Simulation summary

AlGaAs (Al fraction 0.125)/GaAsP (P fraction 0.8125) on a (001) GaAs substrate by HSE06 with spin–orbit coupling -> conduction band lineup (GaAs₀.₁₈₇₅P₀.₈₁₂₅ measured from Al₀.₁₂₅Ga₀.₈₇₅As) 0.0501 eV, valence band lineup (Al₀.₁₂₅Ga₀.₈₇₅As measured from GaAs₀.₁₈₇₅P₀.₈₁₂₅) 0.144 eV, computed bandgap of Al₀.₁₂₅Ga₀.₈₇₅As 1.44 eV, computed bandgap of GaAs₀.₁₈₇₅P₀.₈₁₂₅ 1.63 eV
cubic HfW₂(111)/rhombohedral MgPSe₃(0001) stack by r²SCAN+rVV10 -> smallest cross-interface atomic separation 2.35 Å, interface dipole potential step ΔV -1.01 eV
hexagonal MoTe₂(0001)/orthorhombic RuP₂(001) stack by r²SCAN+rVV10 -> work of separation 0.883 J/m², smallest cross-interface atomic separation 2.66 Å, interface dipole potential step ΔV -0.606 eV
NiAs-type TiSb (P63/mmc) by r2SCAN -> shear modulus 47 GPa, Young's modulus of elasticity 120 GPa
SiC(110) [F4̄3m]/cubic NaBr(100) by r²SCAN+rVV10 with HSE06 band edges -> valence band lineup (SiC measured from NaBr) 1.41 eV, conduction band lineup (SiC measured from NaBr) -1.70 eV
ZnCdTe (Zn fraction 0.125)/Cd₀.₄₃₇₅Mg₀.₅₆₂₅S₀.₁₂₅Te₀.₈₇₅ on a (001) Zn₀.₂₅Cd₀.₇₅Te substrate by HSE06 with spin–orbit coupling -> conduction band lineup (Cd₀.₄₃₇₅Mg₀.₅₆₂₅S₀.₁₂₅Te₀.₈₇₅ measured from Zn₀.₁₂₅Cd₀.₈₇₅Te) 0.242 eV, valence band lineup (Zn₀.₁₂₅Cd₀.₈₇₅Te measured from Cd₀.₄₃₇₅Mg₀.₅₆₂₅S₀.₁₂₅Te₀.₈₇₅) 0.442 eV, computed bandgap of Zn₀.₁₂₅Cd₀.₈₇₅Te 1.30 eV, computed bandgap of Cd₀.₄₃₇₅Mg₀.₅₆₂₅S₀.₁₂₅Te₀.₈₇₅ 1.99 eV
cubic LiZnP(110)/cubic ThO₂(110) by r²SCAN+rVV10 with HSE06 band edges -> valence band lineup (LiZnP measured from ThO₂) 3.41 eV, conduction band lineup (LiZnP measured from ThO₂) -0.769 eV
orthorhombic Ru₂Si(100)/rhombohedral Bi₂Se₃(0001) stack by r²SCAN+rVV10 -> smallest cross-interface atomic separation 2.45 Å, interface dipole potential step ΔV -0.597 eV
Ga₂Mn (P4/mmm) by r2SCAN -> work of adhesion W_ad on Zn(0001) (r2SCAN) 1.65 J/m², ratio of work of adhesion to work of cohesion for the interface with Zn(0001) (DFT-r2SCAN) 2.114
F-43m GaAs(110) on Pnma CaSnO3(001) by r²SCAN+rVV10 with HSE06 band edges -> valence band lineup (GaAs measured from CaSnO₃) 3.57 eV, conduction band lineup (GaAs measured from CaSnO₃) 0.671 eV
In₀.₇₅Al₀.₂₅As₀.₃₁₂₅P₀.₁₂₅Sb₀.₅₆₂₅/ZnMgTe (Zn fraction 0.3125) on a (110) In₀.₇₅Al₀.₂₅As₀.₃₁₂₅P₀.₁₂₅Sb₀.₅₆₂₅ substrate by HSE06 with spin–orbit coupling (remark: this method failed a lab check: barrier for electrons) -> conduction band lineup (Zn₀.₃₁₂₅Mg₀.₆₈₇₅Te measured from In₀.₇₅Al₀.₂₅As₀.₃₁₂₅P₀.₁₂₅Sb₀.₅₆₂₅) 1.11 eV
interface between Pt₃Sn(111) and TiO₂(001) (anatase structure) by r²SCAN+rVV10 with HSE06 band edges -> Φ_Bn 0.540 eV
In₀.₁₂₅Al₀.₈₁₂₅Ga₀.₀₆₂₅As₀.₆₈₇₅P₀.₃₁₂₅/AlGaAs (Al fraction 0.5625) on a (001) GaP₀.₈₇₅Sb₀.₁₂₅ substrate by HSE06 with spin–orbit coupling -> conduction band lineup (Al₀.₅₆₂₅Ga₀.₄₃₇₅As measured from In₀.₁₂₅Al₀.₈₁₂₅Ga₀.₀₆₂₅As₀.₆₈₇₅P₀.₃₁₂₅) 0.217 eV, valence band lineup (In₀.₁₂₅Al₀.₈₁₂₅Ga₀.₀₆₂₅As₀.₆₈₇₅P₀.₃₁₂₅ measured from Al₀.₅₆₂₅Ga₀.₄₃₇₅As) -0.266 eV, computed bandgap of In₀.₁₂₅Al₀.₈₁₂₅Ga₀.₀₆₂₅As₀.₆₈₇₅P₀.₃₁₂₅ 1.79 eV, computed bandgap of Al₀.₅₆₂₅Ga₀.₄₃₇₅As 1.74 eV
orthorhombic As₂O₅(100)/rhombohedral NaTmS₂(101̄4) stack by r²SCAN+rVV10 -> work of separation 1.07 J/m², smallest cross-interface atomic separation 1.74 Å, interface dipole potential step ΔV 1.18 eV
cubic LaSn₃(100)/cubic ThP(100) stack by r²SCAN+rVV10 -> work of separation 1.40 J/m², smallest cross-interface atomic separation 2.53 Å, contact potential difference V_CPD 0.610 eV
AlGaN (Al fraction 0.75)/GaN on a (0001) GaN substrate by HSE06 with spin–orbit coupling -> conduction band lineup (GaN measured from Al₀.₇₅Ga₀.₂₅N) -0.906 eV, computed bandgap of Al₀.₇₅Ga₀.₂₅N 4.54 eV, computed bandgap of GaN 3.22 eV